crystal  symmetry  system  method  result
BaHgGeS4  Ama2, No. 40  -  HSE06  computed minimum direct band gap 2.99 eV
InHS2  Pmn21, No. 31  -  r2SCAN  ΔHf -0.53 eV atom⁻¹
Pb3Zn17S17 (lead zinc sulfide)  P3m1, No. 156  -  PBEsol  D_calc 5.02 g/cm3; total density of states (TDOS) at EF 0.04 per eV per atom
LiSc3O4 (lithium scandium oxide)  Pm-3m, No. 221  -  PBEsol  average volume per atom 10.2 A^3/atom
AlB2-type BaGa2  -  -  PBEsol with the coupling to phonons  Sommerfeld coefficient 9.77 mJ/(mol K²)
Li-Pt-Be compound LiPtBe2  Fm-3m, No. 225  -  PBE  D_calc 8.52 g/cm3; formation energy with respect to competing phases 0 meV/atom; cohesive energy 4.16 eV atom⁻¹; total density of states (TDOS) at EF 0.31 per eV per atom
yttrium diselenide  P4/nmm, No. 129  -  r2SCAN  magnetic moment 0.00 μ_B/atom
CdHSI  Pmn21, No. 31  -  optB86b-vdW  magnetic moment 0.00 μ_B/atom
Hg4SbCl5  P1, No. 1  -  an independent-particle absorption spectrum (r²SCAN+rVV10, shifted to HSE06's gap)  589 nm birefringence 2.513; n(589 nm) 3.41; computed offset of the absorption edge above Eg 0.04 eV
Li3NbOCl5  P2/m, No. 10  -  derived from perturbation theory for the dielectric response (r²SCAN)  maximum refractive index n over all polarization directions 2.07; largest principal value of Z*(Nb) 10.04 e
RbAc2CuSeS3  Cmcm, No. 63  element: Cu  PBEsol, harmonic  DFT-PBEsol per-axis ⟨u²⟩^(1/2) of Cu at T = 298 K 0.181 angstrom
iridium monoboride  P-6m2, No. 187  -  r²SCAN+rVV10  magnetic moment 0.00 μ_B/atom